DFT results

We ran DD-PBE0 on HSE06 geometries on Al on C's site next to Be on C's site in C (space group Fd-3m) (charge 0, spin 1/2, about Cs symmetry, nucleus: C with 3 C at 1.51 to 1.58 Å, 1 Be at 1.64 Å and 1 Al at 2.17 Å, 4.11 Å from the atom with the most spin) and found that its isotropic ¹³C hyperfine coupling a is 9.06 MHz, its axial ¹³C hyperfine coupling b (A∥ = a + 2b) is 4.39 MHz and its net spin on the atom (in its Voronoi cell) is 0.032 electrons.
We ran HSE06 hybrid DFT on Be on Si's site next to interstitial H in 4H-SiC (space group P63mc) (4H polytype, charge 0, spin 1/2, on the quasi-cubic site of Si, about C1 symmetry, nucleus: C with 3 Si at 1.86 to 1.87 Å and 1 Be at 1.93 Å, with the most spin) and found that its isotropic ¹³C hyperfine coupling a is 29.7 MHz, its axial ¹³C hyperfine coupling b (A∥ = a + 2b) is 29.1 MHz, its net spin on the atom (in its Voronoi cell) is 0.290 electrons, its net s spin on the atom (in its PAW sphere) is 0.010 electrons and its net p spin on the atom (in its PAW sphere) is 0.165 electrons.